DFT results

Within r2SCAN+rVV10, the reaction Hf(NMe2)4 → Hf(NMe2)3* + NMe2* (Hf(NMe2)4 = tetrakis(dimethylamido)hafnium) at a full inhibitor layer of pyridine (bound by pyridine → C5H4N* + ½ H2; 4.6 per nm²), less one molecule per cell, on bare Mo(110) (1.54 nm² cell) is found to have a reacting Hf-N distance at the transition state of 2.70 Å and a reacting N-Mo distance at the transition state of 2.20 Å. The reaction [C5H14NSi]* + HfCl4 → Cl* + [C5H14NSi]HfCl3* at a full inhibitor layer of (dimethylamino)trimethylsilane (bound by SiMe3(NMe2) → SiC5H14N* + ½ H2; 0.9 per nm²) on bare Pnma-NiSi(010) (b < a, c) (in-plane cell area 1.13 nm²) was studied in r2SCAN+rVV10 (remark: the slab has a lower form), where its reacting Hf-N distance at the transition state equals 2.88 Å, its reacting Hf-Cl distance at the transition state equals 2.47 Å, its reacting Cl-Si distance at the transition state equals 3.67 Å and its reacting N-Si distance at the transition state equals 3.72 Å. The reaction [C4H10N]* + Hf(NMe2)4 → NMe2* + [C4H10N]Hf(NMe2)3 (Hf(NMe2)4 = tetrakis(dimethylamido)hafnium) at a full inhibitor layer of butylamine (bound by BuNH2 → C4H10N* + ½ H2; 6.1 per nm²), less one molecule per cell, on clean Cu(111) (in-plane cell area 1.48 nm²) was studied in r2SCAN+rVV10 (remark: an inhibitor lifts off the surface, over an unknown barrier; includes a rearrangement of the surface), where its reacting Hf-N distance at the transition state (shorter of two) equals 2.07 Å, its reacting Hf-N distance at the transition state (longer of two) equals 3.13 Å and its reacting N-Cu distance at the transition state equals 5.34 Å. The reaction N-H* + HfCl4 → N-HfCl3* + HCl at a full inhibitor layer of CF3COOH (bound by CF3COOH + NH2* → C2O2F3* + NH3; 3.4 per nm²), less one molecule per cell, on amorphous Si3N4 with 4.3 NH2 and 4.3 NH per nm² (1.16 nm² cell) was studied in r2SCAN+rVV10 (remark: one patch of a glass that a learned potential made; the slab has a lower form), where its reacting Hf-N distance at the transition state equals 2.17 Å, its reacting N-H distance at the transition state equals 1.39 Å, its reacting Hf-Cl distance at the transition state equals 3.98 Å and its reacting H-Cl distance at the transition state equals 1.52 Å. The reaction Hf(NMe2)4 → Hf(NMe2)3* + NMe2* (Hf(NMe2)4 = tetrakis(dimethylamido)hafnium) at a full inhibitor layer of 2,2,6,6-tetramethyl-3,5-heptanedione (enol) (bound by Hthd → C11H19O2* + ½ H2; 1.3 per nm²) on clean W(110) (in-plane cell area 1.48 nm²) was studied in r2SCAN+rVV10, where its reacting Hf-N distance at the transition state equals 3.43 Å and its reacting N-W distance at the transition state equals 2.09 Å. The reaction [C6H6N]* + HfCp2Me2 → Me* + [C6H6N]Hf(C5H5)2Me (HfCp2Me2 = bis(cyclopentadienyl)dimethylhafnium) at a full inhibitor layer of aniline (bound by aniline + OH* → C6H6N* + H2O; 4.2 per nm²) on amorphous HfO2 surface with an OH density of 6.7 nm⁻² (in-plane cell area 1.19 nm²) was studied in r2SCAN+rVV10 (remark: one patch of a glass that a learned potential made), where its reacting Hf-N distance at the transition state (shorter of two) equals 2.57 Å, its reacting Hf-N distance at the transition state (longer of two) equals 2.85 Å, its reacting C-Hf distance at the transition state (shorter of two) equals 2.35 Å and its reacting C-Hf distance at the transition state (longer of two) equals 2.62 Å. Within r2SCAN+rVV10, the reaction [C5H14NSi]* + HfCpCl3 → Cl* + [C5H14NSi]Hf(C5H5)Cl2* (HfCpCl3 = trichloro(cyclopentadienyl)hafnium) at a full inhibitor layer of (dimethylamino)trimethylsilane (bound by SiMe3(NMe2) → SiC5H14N* + ½ H2; 1.9 per nm²) on clean Ru(0001) (in-plane cell area 1.57 nm²) (remark: an unconfirmed saddle) is found to have a reacting Hf-N distance at the transition state of 2.26 Å, a reacting Hf-Cl distance at the transition state of 3.28 Å and a reacting Cl-Ru distance at the transition state of 2.67 Å. Within r2SCAN+rVV10, the reaction Hf(NMe2)4 → Hf(NMe2)3* + NMe2* (Hf(NMe2)4 = tetrakis(dimethylamido)hafnium) at a full inhibitor layer of pyridine (bound by pyridine → C5H4N* + H*; 3.8 per nm²) on bare (001) face of TiSi2 in the C54 structure (Strukturbericht notation) (in-plane cell area 1.57 nm²) (remark: an unconfirmed saddle; the inhibitors move aside, over an unknown barrier; the slab has a lower form) is found to have a reacting Hf-N distance at the transition state of 2.73 Å and a reacting N-Ti distance at the transition state of 2.21 Å.